Computed values

CHCC adsorbate on Al/Cu-terminated θ-phase CuAl2(101) by rev-vdW-DF2 (remark: the surface itself rearranges) → shortest bond from adsorbate C to surface Al 2.02 Å, shortest bond from adsorbate C to surface Cu 2.17 Å, longest C-C bond length within the adsorbate 1.33 Å, C-H bond length within the adsorbate 1.09 Å